First-principles data

Q: What does DFT-PBE give for Cr3Pd7Au2 in Pmmn?
A: The magnetic moment is 0.00 μB per atom.

Task: estimate the DFT (LDA) result for SnVS4 in P-6m2.
Answer: magnetic moment 0.00 μB per atom

Q: What does PW91 give for CuNi in R-3m (with the lattice vectors of PdNi)?
A: The magnetic moment is 0.15 μB per atom.

Task: estimate the DFT-r2SCAN result for CoTi in P-3m1 (with the lattice vectors of CoAl).
Answer: magnetic moment 0.79 μB per atom

Task: estimate the revPBE result for FeCo9 in P-6m2.
Answer: magnetic moment 1.70 μB per atom

Q: What does DFT-r2SCAN give for PdNi in P-3m1 (biaxially strained by -2% in the (0001) plane)?
A: The magnetic moment is 0.51 μB per atom.

Q: What does DFT-PBE give for L12 Ni3Fe in Pm-3m?
A: The magnetic moment is 1.18 μB per atom.
Experiment gives Ni3Fe (Pm-3m) a saturation moment per atom of 1.2 μB (Cu3Au type, 0 K, ordered state).

Q: What does PBE+U give for Rb2MnC2O6 in Fdd2?
A: The magnetic moment is 0.00 μB per atom.